At the r²SCAN level, I on As's site in InAl3As4 (P-43m) (an ordered alloy) shows a closest iodine–aluminum distance, charge state +1 of 2.78 Å, a displacement of I from the lattice site in charge state +1 of 0.02 Å, a closest iodine–aluminum distance, charge state 0 of 2.79 Å and a displacement of I from the lattice site in charge state 0 of 0.18 Å.